Simulation summary

Calculations on MgZnO2 (space group R-3m) (-3% uniaxial strain along [0001]) with rigid-ion Morse (force field) yield an energy relative to the unstrained structure of 7.312 meV per atom and an applied uniaxial stress (σ > 0 for tension) of -8.241 GPa.
Calculations on ordered Hg₀.₅Zn₀.₅S (space group P3m1) (+3% biaxial strain in (112̄0), no Poisson relaxation) with DFT (LDA) yield an energy relative to the unstrained structure of 18.98 meV per atom and a mean in-plane stress σ∥ (positive = tensile) of 4.555 GPa.